Calculated properties

Measurements on Mg2SiO4 (forsterite, Pnma) find a formation enthalpy of -2175.7 kJ/mol (298 K). Calculations on Mg2SiO4 [Fddd] with DFT-r2SCAN yield a formation energy from the elements of -3.0 eV per atom.

Calculations on Nb2Ni7 [C2/m] with DFT-r2SCAN yield a formation energy from the elements of -0.2 eV per atom.

With r2SCAN+rVV10, we obtain for C4H9ClO2S [P21/c] a formation energy from the elements of -0.4 eV per atom.

With r2SCAN+rVV10, we obtain for La8AsP3Te4 [R-3m] a formation energy from the elements of -1.9 eV per atom.

With r2SCAN+rVV10, we obtain for Pa2Ag2BaS7 [I4/mmm] a formation energy from the elements of -1.5 eV per atom.

Calculations on Zn2Ti8C3N3 [P-3m1] with DFT-r2SCAN yield a formation energy from the elements of -1.2 eV per atom.

Calculations on TiNb3 [P4/mmm] with DFT-r2SCAN yield a formation energy from the elements of 0.0 eV per atom.

Calculations on NiFe2W [I-4m2] with DFT-r2SCAN yield a formation energy from the elements of 0.1 eV per atom.

With DFT-r2SCAN, we obtain for Zn7Rh4La3 [C2/m] a formation energy from the elements of -0.6 eV per atom.

With DFT-r2SCAN, we obtain for Ca3Ga2Al4 [C2/m] a formation energy from the elements of -0.4 eV per atom.

Calculations on Sm2NBr2Cl [C2/m] with r2SCAN+rVV10 yield a formation energy from the elements of -2.3 eV per atom.

Calculations on MnTi3V2P6O24 [R3] with r2SCAN+U yield a formation energy from the elements of -2.7 eV per atom.

Calculations on C12H12Na2O14Rb2 [P-1] with r2SCAN+rVV10 yield a formation energy from the elements of -1.0 eV per atom.

Calculations on BiCe2Tl3Se6 [C2/m] with r2SCAN+rVV10 yield a formation energy from the elements of -1.2 eV per atom.

With DFT-r2SCAN, we obtain for Al2PdLa2 [C2/m] a formation energy from the elements of -0.6 eV per atom.

Calculations on Y2FeAlC [P4/mmm] with DFT-r2SCAN yield a formation energy from the elements of -0.4 eV per atom.

Calculations on Sn2SbTe4 [Cmmm] with r2SCAN+rVV10 yield a formation energy from the elements of -0.2 eV per atom.

Calculations on ZnPd6Ni [P4/mmm] with DFT-r2SCAN yield a formation energy from the elements of -0.1 eV per atom.

With DFT-r2SCAN, we obtain for Pt4Rh3Cr2 [C2/m] a formation energy from the elements of -0.2 eV per atom.

Calculations on AlSr2NaAs3 [C2/m] with r2SCAN+rVV10 yield a formation energy from the elements of -1.1 eV per atom.

Calculations on TbNi4P2 [P42/mnm] with DFT-r2SCAN yield a formation energy from the elements of -0.9 eV per atom.

Calculations on Sr4CoTaO8 [Cmmm] with r2SCAN+U yield a formation energy from the elements of -2.9 eV per atom.

With r2SCAN+U, we obtain for CsMnF4·2H2O [C2/c] a formation energy from the elements of -2.0 eV per atom.

With DFT-r2SCAN, we obtain for BaZnIn2Sn [Imm2] a formation energy from the elements of -0.5 eV per atom.

With DFT-r2SCAN, we obtain for BaAg2SiO4 [I222] a formation energy from the elements of -2.0 eV per atom.

With DFT-r2SCAN, we obtain for V2SnO6 [P-31m] a formation energy from the elements of -2.3 eV per atom.

Calculations on Ga12Pt6Sr [R-3m] with DFT-r2SCAN yield a formation energy from the elements of -0.6 eV per atom.

With DFT-r2SCAN, we obtain for Cu2Zn4Al [Cmmm] a formation energy from the elements of -0.1 eV per atom.

With DFT-r2SCAN, we obtain for LuAlB4 [Pbam] a formation energy from the elements of -0.5 eV per atom.

Calculations on PdSn6Bi2 [P-62m] with r2SCAN+rVV10 yield a formation energy from the elements of 0.0 eV per atom.

Calculations on Na2NpHfS4 [P2/m] with DFT-r2SCAN yield a formation energy from the elements of -1.8 eV per atom.

Calculations on Hf2WMn3 [R-3m] with DFT-r2SCAN yield a formation energy from the elements of -0.1 eV per atom.